Within DFT-r2SCAN, TaO (space group #166) (16 GPa) is found to have a calculated band-gap energy of 0.00 eV.
Pb₃S₂Cl₂ (space group #12) was studied in DFT-HSE06, where its calculated band-gap energy equals 2.13 eV.
VRuCoSi₃ (space group #160) (6 GPa) was studied in rev-vdW-DF2, where its calculated band-gap energy equals 0.00 eV.
Within AM05, WPd3In2 (space group P4/mmm) is found to have a calculated band-gap energy of 0.00 eV.
Within r2SCAN-L, CsAlS₂ (space group #15) is found to have a calculated band-gap energy of 3.91 eV.
Ga₂SeS (space group #156) was studied in HSE06+D3(BJ), where its calculated band-gap energy equals 1.98 eV.
HfW₂AlN₄ (space group #156) was studied in DFT-HSE06, where its calculated band-gap energy equals 0.00 eV.
Within DD-RSH-CAM, ZnTe is found to have a calculated band-gap energy of 2.60 eV. Experiment gives it a band gap of 2.3 eV (300 K).
YAlO₃ (space group #167) (in the unit cell of PrAlO₃) was studied in PBEsol+SOC, where its calculated band-gap energy equals 5.00 eV.
Within SOGGA11-X, ZnPbSn₂P₃Sb (space group #1) is found to have a calculated band-gap energy of 1.84 eV.
Within HISS, Cu₅Si (space group #189) (-3% uniaxial deformation along [112̄0]) is found to have a calculated band-gap energy of 0.00 eV.
Within HSE12s, ZnO (space group #216) (+4.5% uniaxial deformation along [001]) is found to have a calculated band-gap energy of 2.74 eV. In the lab, unstrained ZnO (zinc blende, F-43m) shows a band gap of 3.27 eV.